formula; space group; system; theory; result
digallium pentatelluride; I4/m; Ti_{Te} defect (4-fold site), sublattice concentration 1/40; LDA; calculated HOMO-LUMO energy gap ΔE_HL 0.168 eV
WCl3Br; C2/m; I_{Br} defect, sublattice concentration 1/6; HISS; calculated HOMO-LUMO energy gap ΔE_HL 1.369 eV
sodium tetraselenide; I-42d; Mg_{Na} defect (site 1 of 2), sublattice concentration 1/16; MVS; calculated HOMO-LUMO energy gap ΔE_HL 0.000 eV
β′-MoO3; P21/c; Lu substituting for Mo (site 1 of 2), 1 in 8; RS-DDH; "calculated HOMO-LUMO energy gap ΔE_HL 1.897 eV; net spin magnetization integrated over the cell 3 μB; maximum spin magnetic moment on a single atom 0.855 μB"
Sn2Se3Te; Pm; Te_{Sn}[0] defect (next to 5 Se and 1 Te), 24-atom host supercell; optB88-vdW; calculated HOMO-LUMO energy gap ΔE_HL 0.000 eV
carbon; R-3m; S_{C} defect (site 1 of 2), 6.25% S doping; HSE06; calculated HOMO-LUMO energy gap ΔE_HL 0.000 eV
orthorhombic barium disilicide; -; F_{Si} defect (site 2 of 3), sublattice concentration 1/16; r2SCAN; calculated HOMO-LUMO energy gap ΔE_HL 0.103 eV
Cu2ZnSnSe4; I-42m; -; r2SCAN+SOC; calculated HOMO-LUMO energy gap ΔE_HL 0.000 eV
Zn2Hg2SeTe3; P3m1; -; PBEsol; calculated HOMO-LUMO energy gap ΔE_HL 0.000 eV
GaBAs2; P3m1; -; vdW-DF-cx; calculated HOMO-LUMO energy gap ΔE_HL 0.149 eV
ScSbTe; I4/mmm; neutral Sb vacancy, 30-atom cell; HSE06; calculated HOMO-LUMO energy gap ΔE_HL 0.000 eV
LiCl2; P-1; Mg_{Li} defect, sublattice concentration 1/8; r2SCAN0; "calculated HOMO-LUMO energy gap ΔE_HL 3.562 eV; net spin magnetization integrated over the cell 1 μB; maximum spin magnetic moment on a single atom 0.482 μB"
lithium arsenide; P63/mmc; Li_{i}[0] defect, 24-atom host supercell; LC-ωPBE; calculated HOMO-LUMO energy gap ΔE_HL 0.000 eV
GaIn5As4Sb2; Pmm2; Sn_{In} defect (site 1 of 5), sublattice concentration 1/10; r2SCAN; calculated HOMO-LUMO energy gap ΔE_HL 0.000 eV
NaRb2As; P63/mmc; Ge_{As} defect, sublattice concentration 1/8; HSE06; "calculated HOMO-LUMO energy gap ΔE_HL 0.151 eV; net spin magnetization integrated over the cell 1 μB; maximum spin magnetic moment on a single atom 0.458 μB"
AgRb2Cl7; C2/m; -; DD-RSH-CAM; calculated HOMO-LUMO energy gap ΔE_HL 2.880 eV